{"compound": "orthorhombic Hf₄Ni₃Rh", "space_group": "Pmm2, No. 25", "method": "r2SCAN", "principal component of the electric field gradient at the rhodium site [×10²¹ V/m²]": 7.99, "electric field gradient asymmetry η at the rhodium nucleus": 0.52}
{"compound": "Sr2AgF6", "space_group": "P-1", "method": "r2SCAN", "C24 [GPa]": -9.0, "C25 [GPa]": -0.2, "C26 [GPa]": 5.3, "C34 [GPa]": -4.6, "C35 [GPa]": 1.4, "C36 [GPa]": 2.0}
{"compound": "monoclinic PbInBrF₂", "space_group": "P2₁/m, No. 11", "method": "HSE06", "calculated direct gap Eg^dir [eV]": 3.34, "calculated Eg (with SOC) [eV]": 2.96, "calculated minimum direct band gap with spin-orbit coupling [eV]": 3.09}
{"compound": "monoclinic Ge₄SeS₃", "space_group": "Pm, No. 6", "method": "HSE06", "calculated direct gap Eg^dir [eV]": 1.13, "calculated Eg (with SOC) [eV]": 1.06}